Computed values

## Sc3Ga5N8 (I-4m2)
LDA (VWN) results
remark: doubtful: it includes the strain energy of another functional's geometry
energy of mixing from ScN and GaN in the F-43m structure: 84.49 meV/atom